According to CCSD(T) at the basis limit, the insertion of SiHF into the H3Si–PH2 bond has a BE of the complex of 50.59 kJ mol⁻¹, an energy of the insertion transition state relative to the free reactants of 10.31 kJ mol⁻¹ and a net energy change from reactants to products of -189.49 kJ mol⁻¹.
According to CCSD(T) at the basis limit, the oxidative addition of the H3Si–Cl bond to AlCl has a BE of the complex of 11.74 kJ mol⁻¹, an energy of the insertion transition state relative to the free reactants of 73.33 kJ mol⁻¹ and a net energy change from reactants to products of -135.54 kJ mol⁻¹.
At the CCSD(T) at the basis limit level, the insertion of AlH into H3CH2Si-NH2 shows a BE of the complex of 47.02 kJ mol⁻¹, an energy of the insertion transition state relative to the free reactants of 36.56 kJ mol⁻¹ and a net energy change from reactants to products of -156.29 kJ mol⁻¹.
At the CCSD(T) at the basis limit level, the oxidative addition of the H3Si–F bond to SnHF shows a BE of the complex of 34.82 kJ mol⁻¹, an energy of the insertion transition state relative to the free reactants of 103.57 kJ mol⁻¹ and a net energy change from reactants to products of 13.63 kJ mol⁻¹.
According to CCSD(T) at the basis limit, the insertion of SiH(NH2) into H3Ge-I has a BE of the complex of 12.55 kJ mol⁻¹, an energy of the insertion transition state relative to the free reactants of 34.16 kJ mol⁻¹ and a net energy change from reactants to products of -182.84 kJ mol⁻¹.
According to CCSD(T) at the basis limit, the insertion of Si(NH2)(SiH3) into H3Si-SH has a BE of the complex of 20.73 kJ mol⁻¹, an energy of the insertion transition state relative to the free reactants of 18.28 kJ mol⁻¹ and a net energy change from reactants to products of -165.82 kJ mol⁻¹.
At the CCSD(T) (PySCF, jul-cc-pV(D+d)Z) level, the oxidative addition of the H3Si–F bond to SnF2 shows a BE of the complex of 41.14 kJ mol⁻¹.
At the CCSD(T) at the basis limit level, the insertion of BF into H3Ge-OH shows a BE of the complex of 5.93 kJ mol⁻¹, an energy of the insertion transition state relative to the free reactants of 12.39 kJ mol⁻¹ and a net energy change from reactants to products of -305.65 kJ mol⁻¹.
According to ωB97M-V (PySCF, def2-TZVPD, basis: jun-cc-pV(Q+d)Z), the insertion of SiHF into the H3Si–NH2 bond has a BE of the complex of 77.23 kJ mol⁻¹.
At the CCSD(T) at the basis limit level, the insertion of AlCl into the H3Si–OH bond shows a BE of the complex of 30.83 kJ mol⁻¹, an energy of the insertion transition state relative to the free reactants of 42.94 kJ mol⁻¹ and a net energy change from reactants to products of -121.95 kJ mol⁻¹.